{"formula": "PbH3BrClF", "sg": "Pnma", "case": "at 2 GPa", "xc": "r2SCAN+D3(BJ)", "lowest optical phonon at the zone centre (negative if imaginary) [cm⁻¹]": 20.31}